We ran HSE06 on the Co3Si2(10-10) surface (P-3m1) (9.7 Å slab) and found that its work function Φ is 4.5 eV.

When Se on the O site (site 1 of 3) in CaV2O6 (C2/m) (1/36 substitution) is calculated with r2SCAN+rVV10, the energy of substitution is 3.4 eV.

When the (11-20) surface of Cd2ZnSe3 (P3m1) (8.4 Å film) is calculated with PBEsol+D3, the ionisation energy is 5.7 eV.

Experiment gives SiO2 (I-42d) a = 5.07, c = 7.17 Å (β-cristobalite). When β-cristobalite SiO2 (I-42d) is calculated with HSE06 (remark: doubtful: two programs disagree under PBEsol), the cell parameter a is 5.035 Å.

We ran HSE06 on In on the Sn site in SnGe11 (R3) (1/4 substitution) and found that its energy of substitution is 0.5 eV.

We ran r2SCAN on a neutral vacant Ru site in RuRh3Co2Al6 (P4/mmm) (48 atoms/cell) and found that its mean outward relaxation of the nearest neighbours around the defect is -0.009 Å and its largest atomic shift in the host crystal is 0.033 Å.

When InAl5SbAs5 (Pm) is calculated with PBEsol, the electron effective mass is 0.12 m0.

We ran PBEsol on the Mg2Sc2Cu(110) surface (I4/mmm) (6.9 Å slab) and found that its surface formation energy is 1.2 J m⁻².

We ran WC on S on the Te site (next to 3 Ga) in InGa3Se4Te2 (Cm) (dopant: S, 25%) and found that its theoretical largest energy gap near the Fermi level is 0.478 eV and its theoretical energy separation between the highest filled and lowest empty states is 0.478 eV.

We ran WC on Hf on the Mo site in A15 Mo3Si (dopant: Hf, 16.7%) and found that its mean density of states in a window of roughly ±0.4 eV centred on E_F is 0.472 states/eV per atom.

We ran PBEsol on GaAl3P2As2 (P3m1) and found that its theoretical E_g is 1.3 eV.

When KAlTi2O6 (C2/c) is calculated with vdW-DF3-opt2 (remark: doubtful), the hole effective mass (harmonic mean over directions) is 2.311 m0.

When FrRbK2Br4 (P2/m) is calculated with PBEsol, the theoretical E_g is 4.0 eV.

We ran optPBE-vdW on HfZr3NbN5 (I4mm) (remark: doubtful) and found that its mean density of states in a window of roughly ±0.2 eV centred on E_F is 0.353 states/eV per atom.

We ran MGGAC on the Hf3IrAl3Si2(10-10) surface (P-62m) (5.7 Å slab) and found that its work function Φ is 3.7 eV.

When Al on the C site in Cs2MgFeC6N6 (Fm-3m) (1/12 substitution) is calculated with HSE06, the theoretical largest energy gap near the Fermi level is 2.297 eV, the theoretical energy separation between the highest filled and lowest empty states is 2.118 eV, the total spin moment per cell is 1 μB and the highest spin magnetic moment among all atomic sites is 0.603 μB.

When the ScCr2Te4(001) surface (C2/m) (18.4 Å slab) is calculated with rev-vdW-DF2, the magnetic moment per atom is 1.0 μB per atom.

When neutral interstitial O in beta-NaN3 (32-atom supercell, N-rich conditions) is calculated with BEEF-vdW (remark: doubtful: it includes the strain energy of another functional's geometry), the ΔE_f is 0.4 eV.

We ran PET-OMat-S (machine-learned potential) on Pt10LiPdAg4 (Cmmm) and found that its bulk modulus is 172 GPa.

When the (10-11) surface of SrAs2O6 (P63/mcm) (5.9 Å film) is calculated with HSE06, the mean NN distance is 1.811 Å, the slab thickness between the outermost nuclei is 5.682 Å and the shortest interatomic distance is 1.636 Å.

When S on the N site (4-fold site) in LiCaMgSiN3 (C2/m) (1/12 substitution) is calculated with PBEsol (remark: doubtful), the total spin moment per cell is 0.083 μB and the highest spin magnetic moment among all atomic sites is 0.006 μB.

We ran MACE-MPA-0 (machine-learned potential) on CaBi2O4 (Fdd2) and found that its bulk modulus is 81 GPa.

When the LaAuAl(100) surface (Imm2) (6.9 Å slab) is calculated with HSE06, the work function Φ is 3.5 eV.

When Fe substituting for Nb in Nb3S4 (P63/m) (8.33% Fe) is calculated with BEEF-vdW, the mean density of states in a window of roughly ±0.4 eV centred on E_F is 0.432 states/eV per atom, the spin polarization ratio near the Fermi energy is -1.81 %, the total spin moment per cell is 2.418 μB and the highest spin magnetic moment among all atomic sites is 2.658 μB.